Crystal  Case  Method  Remark  Result
gas-phase dissociative electron attachment e⁻ + SiMe2(OiPr) → SiMe2 + OiPr⁻  -  CCSD(T)//ωB97X-D3(BJ)  not checked against measurements  0 K thermochemical threshold energy 2.04 eV
metal-insulator-metal stack of monoclinic (010) ZrO$_2$ with (001) TiN electrodes and an additional oxygen dose of 5.5 × 10¹⁴ atoms/cm²  Zr atom (bonded to 7 O at 2.12 to 2.38 Å; 3.3 Å into the monoclinic ZrO2(010) from the electrode's outer plane) in a stack  PBEsol ΔSCF on r2SCAN geometries  atoms' shifts narrowly missed their lab check; one small model of the interface; a final state screened by an electron from the metal, up to 1 eV under the poorly screened one; the shift's zero is unsure by a few tenths of an eV  Zr 3d binding energy shift relative to the average in monoclinic ZrO$_2$(010) at 3 to 5.5 Å from the metal 0.07 eV; initial-state term of the Zr 3d XPS chemical shift, measured from the mean peak position in monoclinic ZrO$_2$(010) at a distance of 3 to 5.5 Å from the metal 0.30 eV; core-hole screening contribution to the Zr 3d binding-energy shift, referenced to the mean line in monoclinic ZrO$_2$(010) between 3 and 5.5 Å from the metal -0.23 eV